Computed values

According to HSE06 hybrid DFT, interstitial O atom in the vicinity of the a-Al2O3/a-In3GaZn2O8 interface (6.2 Å from interface 2 inside amorphous In3GaZn2O8, coordinated by 1 In + 2 O in the +2 charge state and by 2 In + 1 Zn in the -2 state) (remark: one site in one model; a metastable level; not converged with the cell's size; this method missed its lab check) has an ε(+2/+1) − E_VBM, a-In3GaZn2O8 of 1.10 eV, a (+2/+1) charge transition level below the CBM of amorphous In3GaZn2O8 of 1.16 eV, an ε(+2/+1) − E_VBM, a-Al2O3 of 1.57 eV and a (+2/+1) charge transition level below the CBM of amorphous Al2O3 of 3.87 eV.